Formula  System  Functional  Remark  Smallest-magnitude principal value of the ⁶⁷Zn hyperfine tensor [MHz]  ⁶⁷Zn HFC tensor eigenvalue of intermediate magnitude [MHz]  Zinc-67 hyperfine interaction along the principal axis of strongest coupling [MHz]
zinc(II) oxide  rhenium dopant on a zinc site (ReZn), charge +3, spin 1, about C3v symmetry, nucleus: Zn with 4 O at 1.95 to 2.09 Å, 3.46 Å from the atom with the most spin, mean of 3 alike  HSE06  the isotropic part lacks core polarization  3.83  3.92  5.05